- Nb3Co8Al (space group P3m1), neutral Nb vacancy (next to 1 Al, 12 Co and 3 Nb), 36-atom cell: r2SCAN N(E) within ~0.4 eV of E_F 1.005 states/eV per atom, spin polarization near the Fermi level -30.24 %, total magnetic moment per cell 38.95 μ_B, highest spin moment of any atom 1.832 μ_B
- Al5Mo (space group #182), Ru at the Al position (site 2 of 3), 1 in 40: SevenNet-0 (machine-learned potential) substitutional energy -1.32 eV
- Al3LaPd2 (space group #191), neutral Pd-on-Al antisite defect, 36-atom cell: r2SCAN N(E) within ~0.4 eV of E_F 0.488 states/eV per atom
- Hf6IrSb2 (space group #157), In at the Sb position, 1 in 6: TM N(E) within ~0.4 eV of E_F 0.694 states/eV per atom
- Cu2Ge (space group P4/nmm), (001) surface, 11.9 Å film: rMS-RPBEl (remark: doubtful) N(E) within ~0.2 eV of E_F 0.392 states/eV per atom
- hexagonal CoGeMn (space group #194), Bi at the Mn position, 1 in 12: HISS N(E) within ~0.4 eV of E_F 0.226 states/eV per atom, spin polarization near the Fermi level -1.64 %, total magnetic moment per cell 59.25 μ_B, highest spin moment of any atom 4.461 μ_B
- AsBa2BiH2Mg2 (space group #11): r2SCAN ΔE_f -0.88 eV per atom
- Fe3RhCo2 (space group P4/mmm), (110) surface, 6.0 Å film: HISS theoretical energy gap 0.00 eV